Computed values

unsupported w-AlN(0001) film (P6_3mc, 7 cation layers), 2×2 supercell, 3 × (OH⁻ on the +P face, H⁺ on the −P face), 1 Sc_Al per 33 Å² cell in the middle layers by r2SCAN+rVV10 (remark: not checked against measurements) → mean change on doping in the bond vectors of cation layer 7 (counted from the polarization's positive face) 0.00 Å